Calculated properties

With HSE06, we obtain for the N vacancy paired with a H interstitial in wurtzite AlN (P63mc) (energetically preferred configuration in each charge state) (remark: not checked against measurements) a (-1/-2) charge transition level above the VBM at -1.5% hydrostatic volume change of 5.278 eV, a (-1/-2) charge transition level above the VBM at +1.5% hydrostatic volume change of 5.210 eV, a CTL (-1/-2) referenced to the valence band edge, -2% in-plane biaxial strain on (001) of 5.409 eV, a CTL (-1/-2) referenced to the valence band edge, +2% in-plane biaxial strain on (001) of 5.056 eV, an ε(-1/-2) − E_VBM for the lowest-energy orientation under [100] uniaxial stress at -1% strain of 5.287 eV and an ε(-1/-2) − E_VBM for the lowest-energy orientation under [100] uniaxial stress at +1% strain of 5.228 eV.
With HSE06, we obtain for substitutional Tc on the Zr site in monoclinic ZrO2 (energetically preferred configuration in each charge state) (remark: the supercell may bias an open shell's anisotropy; not checked against measurements) a (+1/0) charge transition level above the VBM at -1.5% hydrostatic volume change of 2.063 eV, a (+1/0) charge transition level above the VBM at +1.5% hydrostatic volume change of 1.899 eV, a CTL (+1/0) referenced to the valence band edge, -2% in-plane biaxial strain on (001) of 2.114 eV, a CTL (+1/0) referenced to the valence band edge, +2% in-plane biaxial strain on (001) of 1.936 eV, a defect level E(+1/0) − Ev, uniaxially stressed along [100] to -1% strain of 2.026 eV and a defect level E(+1/0) − Ev, uniaxially stressed along [100] to +1% strain of 1.922 eV.
Calculations on substitutional Al on the Mg site paired with a H interstitial in B1 MgO (energetically preferred configuration in each charge state) with HSE06 (remark: the pair may not be bound; not checked against measurements) yield a (+2/0) charge transition level above the VBM at -1.5% hydrostatic volume change of 4.364 eV, a (+2/0) charge transition level above the VBM at +1.5% hydrostatic volume change of 4.300 eV, a thermodynamic transition level +2/0 above the valence band edge for -2% biaxial strain on (001), in the most stable defect orientation of 4.253 eV, a thermodynamic transition level +2/0 above the valence band edge for +2% biaxial strain on (001), in the most stable defect orientation of 4.202 eV, an ε(+2/0) − E_VBM for the lowest-energy orientation under [110] uniaxial stress at -1% strain of 4.305 eV and an ε(+2/0) − E_VBM for the lowest-energy orientation under [110] uniaxial stress at +1% strain of 4.267 eV.
With HSE06, we obtain for a substitutional In atom in cubic diamond (C) (energetically preferred configuration in each charge state) a (0/-1) charge transition level above the VBM at -1.5% hydrostatic volume change of 1.654 eV, a (0/-1) charge transition level above the VBM at +1.5% hydrostatic volume change of 1.623 eV, a thermodynamic transition level 0/-1 above the valence band edge for -2% biaxial strain on (001), in the most stable defect orientation of 1.609 eV, a thermodynamic transition level 0/-1 above the valence band edge for +2% biaxial strain on (001), in the most stable defect orientation of 1.438 eV, an ε(0/-1) − E_VBM for the lowest-energy orientation under [110] uniaxial stress at -1% strain of 1.653 eV and an ε(0/-1) − E_VBM for the lowest-energy orientation under [110] uniaxial stress at +1% strain of 1.605 eV.
With HSE06, we obtain for substitutional C on the N site paired with the B vacancy in zinc-blende BN (energetically preferred configuration in each charge state) (remark: not checked against measurements) a (-1/-2) charge transition level above the VBM at -1.5% hydrostatic volume change of 2.743 eV, a (-1/-2) charge transition level above the VBM at +1.5% hydrostatic volume change of 2.692 eV, a thermodynamic transition level -1/-2 above the valence band edge for +2% biaxial strain on (001), in the most stable defect orientation of 2.555 eV, an ε(-1/-2) − E_VBM for the lowest-energy orientation under [110] uniaxial stress at -1% strain of 2.660 eV and an ε(-1/-2) − E_VBM for the lowest-energy orientation under [110] uniaxial stress at +1% strain of 2.679 eV.
Calculations on substitutional Ir on the Si site in zinc-blende SiGe (F-43m) (ordered alloy, ground-state structure in each charge state) with HSE06 (remark: not checked against measurements) yield a (+1/0) charge transition level above the VBM at -1.5% hydrostatic volume change of 0.537 eV, a (+1/0) charge transition level above the VBM at +1.5% hydrostatic volume change of 0.538 eV, a thermodynamic transition level +1/0 above the valence band edge for -2% biaxial strain on (001), in the most stable defect orientation of 0.314 eV, a thermodynamic transition level +1/0 above the valence band edge for +2% biaxial strain on (001), in the most stable defect orientation of 0.295 eV, an ε(+1/0) − E_VBM for the lowest-energy orientation under [110] uniaxial stress at -1% strain of 0.442 eV and an ε(+1/0) − E_VBM for the lowest-energy orientation under [110] uniaxial stress at +1% strain of 0.438 eV.
With HSE06, we obtain for the O vacancy paired with a H interstitial in zircon-type HfSiO4 (energetically preferred configuration in each charge state) (remark: the supercell may bias an open shell's anisotropy; a doubtful electronic state; not checked against measurements) a (-2/-3) charge transition level above the VBM at -1.5% hydrostatic volume change of 6.580 eV, a (-2/-3) charge transition level above the VBM at +1.5% hydrostatic volume change of 6.450 eV, a CTL (-2/-3) referenced to the valence band edge, -2% in-plane biaxial strain on (001) of 6.625 eV, a CTL (-2/-3) referenced to the valence band edge, +2% in-plane biaxial strain on (001) of 6.389 eV, an ε(-2/-3) − E_VBM for the lowest-energy orientation under [100] uniaxial stress at -1% strain of 6.548 eV and an ε(-2/-3) − E_VBM for the lowest-energy orientation under [100] uniaxial stress at +1% strain of 6.492 eV.
Calculations on substitutional C on the Si site paired with the N vacancy in beta-Si3N4 (energetically preferred configuration in each charge state) with HSE06 (remark: the supercell may bias an open shell's anisotropy; not checked against measurements) yield a (+1/0) charge transition level above the VBM at -1.5% hydrostatic volume change of 3.108 eV, a (+1/0) charge transition level above the VBM at +1.5% hydrostatic volume change of 3.102 eV, a CTL (+1/0) referenced to the valence band edge, -2% in-plane biaxial strain on (001) of 3.056 eV, a CTL (+1/0) referenced to the valence band edge, +2% in-plane biaxial strain on (001) of 3.145 eV, an ε(+1/0) − E_VBM for the lowest-energy orientation under [100] uniaxial stress at -1% strain of 3.075 eV and an ε(+1/0) − E_VBM for the lowest-energy orientation under [100] uniaxial stress at +1% strain of 3.095 eV.
Calculations on an O interstitial in 4H-SiC (energetically preferred configuration in each charge state) with HSE06 (remark: not checked against measurements) yield a (0/-2) charge transition level above the VBM at -1.5% hydrostatic volume change of 2.492 eV, a (0/-2) charge transition level above the VBM at +1.5% hydrostatic volume change of 2.486 eV, a CTL (0/-2) referenced to the valence band edge, -2% in-plane biaxial strain on (001) of 2.610 eV, a CTL (0/-2) referenced to the valence band edge, +2% in-plane biaxial strain on (001) of 2.204 eV, an ε(0/-2) − E_VBM for the lowest-energy orientation under [100] uniaxial stress at -1% strain of 2.476 eV and an ε(0/-2) − E_VBM for the lowest-energy orientation under [100] uniaxial stress at +1% strain of 2.422 eV.
Calculations on a substitutional Al atom paired with a substitutional B atom in diamond cubic Si (Fd-3m) (energetically preferred configuration in each charge state) with HSE06 (remark: the pair may not be bound) yield a (-1/-2) charge transition level above the VBM at -1.5% hydrostatic volume change of 0.448 eV, a (-1/-2) charge transition level above the VBM at +1.5% hydrostatic volume change of 0.468 eV, a thermodynamic transition level -1/-2 above the valence band edge for -2% biaxial strain on (001), in the most stable defect orientation of 0.380 eV, a thermodynamic transition level -1/-2 above the valence band edge for +2% biaxial strain on (001), in the most stable defect orientation of 0.331 eV, an ε(-1/-2) − E_VBM for the lowest-energy orientation under [110] uniaxial stress at -1% strain of 0.403 eV and an ε(-1/-2) − E_VBM for the lowest-energy orientation under [110] uniaxial stress at +1% strain of 0.437 eV.
Calculations on Cr on Ga's site in InGaZnO4 (P2/m) (with its cations ordered, in its lowest form at each charge) with HSE06 (remark: the supercell may bias an open shell's anisotropy; not checked against measurements) yield a (+2/+1) charge transition level above the VBM at -1.5% hydrostatic volume change of 0.381 eV, a (+2/+1) charge transition level above the VBM at +1.5% hydrostatic volume change of 0.506 eV, a CTL (+2/+1) referenced to the valence band edge, -2% in-plane biaxial strain on (001) of 0.506 eV, a CTL (+2/+1) referenced to the valence band edge, +2% in-plane biaxial strain on (001) of 0.395 eV, a defect level E(+2/+1) − Ev, uniaxially stressed along [100] to -1% strain of 0.433 eV and a defect level E(+2/+1) − Ev, uniaxially stressed along [100] to +1% strain of 0.454 eV.
With HSE06, we obtain for a H interstitial paired with a H interstitial in θ-Al2O3 (energetically preferred configuration in each charge state) (remark: the pair may not be bound; not checked against measurements) a (0/-2) charge transition level above the VBM at -1.5% hydrostatic volume change of 5.117 eV, a (0/-2) charge transition level above the VBM at +1.5% hydrostatic volume change of 5.029 eV, a CTL (0/-2) referenced to the valence band edge, -2% in-plane biaxial strain on (001) of 5.057 eV, a CTL (0/-2) referenced to the valence band edge, +2% in-plane biaxial strain on (001) of 5.089 eV, a defect level E(0/-2) − Ev, uniaxially stressed along [100] to -1% strain of 5.073 eV and a defect level E(0/-2) − Ev, uniaxially stressed along [100] to +1% strain of 5.072 eV.